First-principles data

crystal & space group & theory & result \\
\hline
FrCm$_{2}$Cl$_{8}$ & Cmmm & r2SCAN+rVV10 & theoretical energy band gap 0.00 eV \\
CaPtSn2 & Cmcm & r2SCAN & average Bader charge of Ca 1.39 e; average Bader charge of Pt -1.49 e; average Bader charge of Sn 0.05 e \\